First-principles data

At the r2SCAN level, zinc oxide (ZnO) (P6₃mc) (wurtzite structure, in tension along [2-1-10], other stresses relaxed) shows an effective elastic modulus of the slowest sound wave at tensile strain ε = 17.5% of 5.9 GPa. At the r2SCAN level, lithium niobate (LiNbO₃) (R3c) (LiNbO3-type structure, in shear on (11-20) along [1-100], other stresses relaxed) shows a lowest Christoffel eigenvalue ρv² over all propagation directions at 15.8% shear strain of 10.9 GPa. At the r2SCAN level, silicon (Si) (Fd-3m) (in biaxial tension in (100), equal strains in the plane, free along its normal) shows a lowest Christoffel eigenvalue ρv² over all propagation directions (16% biaxial strain) of 8.6 GPa. According to r2SCAN, gallium nitride (GaN) (P6₃mc) (wurtzite structure, in shear on (0001) along [1-100], other stresses relaxed) has a lowest Christoffel eigenvalue ρv² over all propagation directions at 31.5% shear strain of 17.3 GPa. According to r2SCAN, Cu (Fm-3m) (under a constant hydrostatic pressure of 8 GPa, in tension along [111], other stresses relaxed, stress and strain counted from the hydrostatic state) (remark: past the first instability in r2SCAN) has an effective elastic modulus of the slowest sound wave at tensile strain ε = 12.5% of -4.0 GPa and an effective elastic modulus of the slowest sound wave at tensile strain ε = 20% of -19.9 GPa. According to r2SCAN, tungsten (W) (Im-3m) (in biaxial tension in (100), equal strains in the plane, free along its normal) has a lowest Christoffel eigenvalue ρv² over all propagation directions (8% biaxial strain) of 20.5 GPa. According to r2SCAN, nickel monoaluminide (NiAl) (Pm-3m) (under a constant hydrostatic pressure of 4 GPa, in tension along [100], other stresses relaxed, stress and strain counted from the hydrostatic state) has an effective elastic modulus of the slowest sound wave at tensile strain ε = 35% of 10.0 GPa and an effective elastic modulus of the slowest sound wave at tensile strain ε = 37.5% of 0.2 GPa. According to r2SCAN, indium phosphide (InP) (F-43m) (in tension along [100], other stresses relaxed) has an effective elastic modulus of the slowest sound wave at tensile strain ε = 30% of 1.3 GPa. At the r2SCAN level, silicon nitride (Si₃N₄) (P6₃/m) (β-Si3N4-type structure, in compression along [0001], other stresses relaxed) shows a stiffness of the softest long-wavelength acoustic mode at 10% compressive strain of 19.0 GPa. At the r2SCAN level, ZrB2 (P6/mmm) (AlB2-type structure, in shear on (11-22) along [11-2-3], other stresses relaxed) (remark: past the first instability in r2SCAN) shows a lowest Christoffel eigenvalue ρv² over all propagation directions at 21% shear strain of -113.5 GPa and a lowest Christoffel eigenvalue ρv² over all propagation directions at 31.5% shear strain of -3284.4 GPa. According to r2SCAN, Ru (P63/mmc) (in uniaxial strain normal to (0001), lateral lattice held) (remark: past the first instability in r2SCAN) has an effective elastic modulus of the slowest sound wave at tensile strain ε = 9% of 106.5 GPa and an effective elastic modulus of the slowest sound wave at tensile strain ε = 15% of 53.8 GPa. At the r2SCAN level, gallium arsenide (GaAs) (F-43m) (under a constant hydrostatic pressure of 8 GPa, in shear on (111) along [11-2], other stresses relaxed, stress and strain counted from the hydrostatic state) shows a lowest Christoffel eigenvalue ρv² over all propagation directions at 24.5% shear strain of 4.2 GPa. According to r2SCAN, molybdenum (Mo) (Im-3m) (in hydrostatic tension) has a ρv² of the softest acoustic branch in the long-wave limit (mean linear strain ε = 4%) of 68.4 GPa. According to r2SCAN, rhodium (Rh) (Fm-3m) (in uniaxial strain normal to (111), lateral lattice held) (remark: run without spin, though a magnetic state lies lower at the highest stress; past the first instability in r2SCAN) has an effective elastic modulus of the slowest sound wave at tensile strain ε = 12% of 40.0 GPa and an effective elastic modulus of the slowest sound wave at tensile strain ε = 15% of 21.6 GPa. According to r2SCAN, molybdenum disilicide (MoSi₂) (I4/mmm) (C11b structure, in compression along [100], other stresses relaxed) (remark: past the first instability in r2SCAN) has a stiffness of the softest long-wavelength acoustic mode at 12% compressive strain of 101.3 GPa and a stiffness of the softest long-wavelength acoustic mode at 14% compressive strain of 67.5 GPa. According to r2SCAN, iridium (Ir) (Fm-3m) (under a constant hydrostatic pressure of 4 GPa, in tension along [111], other stresses relaxed, stress and strain counted from the hydrostatic state) (remark: past the first instability in r2SCAN) has an effective elastic modulus of the slowest sound wave at tensile strain ε = 10% of 86.9 GPa and an effective elastic modulus of the slowest sound wave at tensile strain ε = 15% of 15.2 GPa. At the r2SCAN level, aluminum (Al) (Fm-3m) (in compression along [110], other stresses relaxed) shows a stiffness of the softest long-wavelength acoustic mode at 10% compressive strain of 23.1 GPa and a stiffness of the softest long-wavelength acoustic mode at 12% compressive strain of 11.3 GPa. At the r2SCAN level, Ta (Im-3m) (in tension along [100], other stresses relaxed) shows an effective elastic modulus of the slowest sound wave at tensile strain ε = 15% of 13.2 GPa. At the r2SCAN level, cobalt disilicide (CoSi₂) (Fm-3m) (fluorite-type structure, in shear on (001) along [110], other stresses relaxed) shows a lowest Christoffel eigenvalue ρv² over all propagation directions at 10.5% shear strain of 16.5 GPa. At the r2SCAN level, RuAl (Pm-3m) (in uniaxial strain normal to (110), lateral lattice held) (remark: run without spin, though a magnetic state lies lower at the highest stress; past the first instability in r2SCAN) shows an effective elastic modulus of the slowest sound wave at tensile strain ε = 18% of 26.9 GPa and an effective elastic modulus of the slowest sound wave at tensile strain ε = 21% of 17.8 GPa. According to r2SCAN, gold (Au) (Fm-3m) (in tension along [111], other stresses relaxed) (remark: past the first instability in r2SCAN) has an effective elastic modulus of the slowest sound wave at tensile strain ε = 7.5% of -5.9 GPa, an effective elastic modulus of the slowest sound wave at tensile strain ε = 10% of -10.0 GPa and an effective elastic modulus of the slowest sound wave at tensile strain ε = 15% of -13.3 GPa.